{"compound": "a shorted capacitor of tetragonal (P4mm) KNbO3 (001) between Co-ended CoAl(001) electrodes", "system": "16 cation planes thick, ending in NbO2 below and KO above, CsCl-type CoAl strained to fit the film, abrupt single-domain model, polarized toward the top interface, reached by spontaneous reversal from the opposite polarity, planes counted from the interface that the polarization points away from", "method": "r2SCAN+rVV10", "remark": "not checked against measurements", "out-of-plane polar cation-anion offset in cation plane 13 [Å]": 0.13, "out-of-plane polar cation-anion offset in cation plane 14 [Å]": 0.06, "out-of-plane polar cation-anion offset in cation plane 15 [Å]": 0.14, "out-of-plane polar cation-anion offset in cation plane 16 [Å]": -0.20}